| formula | space group | system | method | remark | result |
|---|---|---|---|---|---|
| SrS | - | Sr migration by the vacancy mechanism, rock-salt, charge -2 | DFT-HSE06 | not checked against measurements | migration barrier (one hop, over the shortest distance, 4.27 Å) 1.84 eV |
| 2H-WS2 | - | W_S | DFT-HSE06 | - | zero phonon line (electron capture at charge +1) 0.84 eV; relaxation energy (electron capture at charge +1) 0.08 eV; mean phonon energy (electron capture at charge +1) 25 meV; lower bound on the Huang Rhys factor (electron capture at charge +1) 3.3; classical barrier to nonradiative capture (electron capture at charge +1) 1.70 eV; emission peak if radiative (electron capture at charge +1) 0.75 eV |
| cubic Mg3P2 | Ia-3, #206 | Al_Mg | DFT-HSE06 | - | transition level above valence band (+1/0) 2.20 eV; transition level below conduction band (+1/0) 0.04 eV |
| Si | - | F_i diffusion, -1 charge state | CCSD(T) embedded in RPA+ | not checked against measurements | migration barrier (in all three dimensions) 0.65 eV |
| Hf0.75V0.25O2 | P21/c, #14 | chemically disordered alloy | DFT-r2SCAN | - | volume 11.2 Å³ per atom |
| monoclinic CrPSe3(001) surface | P21/m, #11 | terminated by PSe over 2 Se | r2SCAN+rVV10 | - | cleavage energy 19.3 meV/Å²; tensile surface stress averaged over directions 0.0 N/m |
| β-Ga2O3 | - | Cl_O–Hf_Ga complex | DFT-HSE06 | - | net spin moment (charge +2) 0 μB |
| chalcopyrite CuGaTe2 | I-42d | neutral Te vacancy, Te-rich | r2SCAN+rVV10 | - | unrelaxed formation energy 3.81 eV; change of net moment 0.0 μB |
| monoclinic ScCuSrSe3 | P21/m, #11 | Li_Sr, in the growth that favours it most | r2SCAN with HSE06 band edges | - | formation energy with Fermi level at valence band top (charge 0) 0.72 eV; formation energy with Fermi level at valence band top (charge -1) 0.76 eV |
| rhombohedral InCdPSe | R3m, #160 | Mg_In | r2SCAN+rVV10 with HSE06 band edges | - | transition level above valence band (0/-1) 0.05 eV; transition level below conduction band (0/-1) 1.31 eV |
| tetragonal Ga3Ca5(110) surface | I4/mcm, #140 | terminated by a half layer of Ca2Ga2 over 2 Ca | DFT-r2SCAN | - | tensile surface stress averaged over directions 0.1 N/m |
| tetragonal CuBaSeF | P4/nmm, #129 | Mg_Cu, in the growth that favours it most | r2SCAN with HSE06 band edges | - | formation energy with Fermi level in mid gap 2.03 eV |
| orthorhombic Ga3Zr2 | Fdd2, #43 | dilute limit of Al doping | DFT-r2SCAN | it replaces Ga | heat of solution at saturation 0.01 eV; change of volume 0.7 Å³ per solute atom |
| orthorhombic Hf2MgO5(110) surface | Cmcm, #63 | terminated by 2 O over O | DFT-r2SCAN | - | filled surface states above valence top 0.29 eV; empty surface states below conduction bottom 0.18 eV; tensile surface stress averaged over directions 1.4 N/m |
| chalcopyrite CdSiAs2 | - | Si_As | r2SCAN with HSE06 band edges | - | emission width at 300 K (electron capture at charge 0) 0.20 eV |
| zinc-blende SiGe | - | As_Si–As_Si complex, an ordered alloy | DFT-HSE06 | As_Si–As_Si(+2) can rearrange into a lower defect; As_Si–As_Si can rearrange into a lower defect; shallow levels aren't counted | highest stable charge 2 e |